DFT results

With HSE06, we obtain for SrAl2PtPb [I4mm] a computed electronic band gap of 0.00 eV.